| Formula | Case | Functional | Remark | ΔE$_{vac}$ (P+ surface minus P− surface) [eV] | Ionization energy shift with respect to the bare film (referenced to the bulk band edge, average of both faces) [eV] |
|---|---|---|---|---|---|
| freestanding HfO$_{2}$ membrane with (011) faces and 8 cation layers, derived from the polar oIII polymorph (Pca2_1) | polar axis c, at -3% biaxial strain, with 1 × (OH⁻ added on the positive face and H⁺ added on the negative face) per 35 Å² cell | r2SCAN+rVV10 | not checked against measurements; it may have no barrier to the lower form; sensitive to the arrangement of H; only metastable | 0.67 | -0.51 |